Simulation summary

Crystal; Space group; System; Method; Isomer shift at Sb nuclei (InSb standard) [mm/s]; Sb quadrupole coupling constant [mm/s]; Electric field gradient Vzz at Sb [×10²¹ V/m²]; EFG asymmetry parameter η at the Sb site
Pd8SbAs2; C2/m, monoclinic; 121Sb Mössbauer spectrum; r²SCAN; 1.44; -5.79; 13.2; 0.12
Ti3Ni12Sb; P4/mmm; 121Sb Mössbauer spectrum; r²SCAN; 3.08; -1.84; 4.19; 0.00